DFT results

DFT (r2SCAN) predicts that a Sn4Ba3Ge2(100) slab (Pnma, orthorhombic) has an E_surf of 0.4 J m-2.
DD-r2SCANH with spin-orbit coupling predicts that TiHf5Th10O32 (P2, monoclinic) has a computed energy gap of 5.9 eV.
r2SCAN+rVV10 gives SnMg3P2Se2 (P3m1, trigonal) a ρ of 3.32 g/cm³, a ΔE vs. competing phases of 108 meV atom⁻¹ and a cohesive energy (E_coh) of 3.51 eV/atom.
DFT (r2SCAN) predicts that Al4CuCo2Mn (Cmmm, orthorhombic) has a bulk elastic modulus of 128 GPa.
DFT (r2SCAN) predicts that Be2MgLi3P3 (I4mm, tetragonal) has a ρ of 2.04 g/cm³, a ΔE vs. competing phases of 64 meV atom⁻¹ and a cohesive energy (E_coh) of 3.37 eV/atom.
r2SCAN+rVV10 gives a Zr5Sc4S9(10-11) slab (P-6m2, hexagonal) an E_surf of 1.6 J m-2.
hybrid DFT (HSE06) gives Zn2InAsN4 (I-4) a computed smallest direct band-gap energy E_g,dir of 2.17 eV.
DFT (r2SCAN) predicts that Mo3CoS8 (P3m1, trigonal) has a bulk elastic modulus of 41 GPa.
DFT (r2SCAN) gives GaAuSiO5 (P21/m, monoclinic) a magnetization M of 0.0 μ_B/atom.
DFT (r2SCAN) gives KSr3RuO6 (R-3c) an average volume per atom of 15 Å³ per atom.
r2SCAN+rVV10 predicts that RuRhBiO6 (Pmn21, orthorhombic) has a ρ of 7.94 g/cm³, a ΔE vs. competing phases of 48 meV atom⁻¹, a cohesive energy (E_coh) of 4.70 eV/atom and a DOS at the Fermi level of 0.13 per eV per atom.
r2SCAN+rVV10 predicts that Zn2(CO3)S (Pccn) has a ρ of 3.79 g/cm³, a ΔE vs. competing phases of 80 meV atom⁻¹ and a cohesive energy (E_coh) of 4.60 eV/atom.
DFT (r2SCAN) gives TaSi (C2/c) a magnetization M of 0.0 μ_B/atom.
DFT (r2SCAN) gives Sc6Ge (P21, monoclinic) an average volume per atom of 23 Å³ per atom.
r2SCAN+rVV10 predicts that Pd2O5S (P-1, triclinic) has a formation energy per atom of -0.9 eV/atom.
DFT (r2SCAN) predicts that Al2Fe3Si4 (Cmcm, orthorhombic) has a bulk elastic modulus of 191 GPa.
DFT (r2SCAN) predicts that W4Si (I4/m, tetragonal) has an average volume per atom of 15 Å³ per atom.
r2SCAN with spin-orbit coupling in second variation gives GaOs2Mn5 (P-4m2, tetragonal) an orbital magnetic moment of the most magnetic atom (r2SCAN) of 0.048 μB.
DFT (r2SCAN) gives TaHf2MnN5 (P-1, triclinic) a computed smallest direct band-gap energy E_g,dir of 1.36 eV.
hybrid DFT (HSE06) predicts that MoMnO4 (Pnma, orthorhombic) has a computed energy gap of 3.9 eV.
DFT (r2SCAN) predicts that PdFe5 (Cmme, orthorhombic) has a ρ of 8.55 g/cm³, a ΔE vs. competing phases of 51 meV atom⁻¹, a cohesive energy (E_coh) of 4.57 eV/atom and a DOS at the Fermi level of 0.64 per eV per atom.
r2SCAN+U predicts that MnLa2BaO6 (Cmcm, orthorhombic) has a ferromagnetic stabilization energy relative to the lowest competing magnetic order of -44 meV per magnetic atom.
DFT (r2SCAN) predicts that the (100) surface of LiSi2N3 (Imm2) has an E_surf of 2.0 J m-2.
PBEsol against the same mixture relaxed again predicts that ReLuN3 (Pnma, orthorhombic) (compare: mixture) has a PBEsol energy relative to the mixture of competing phases of -5 meV atom⁻¹.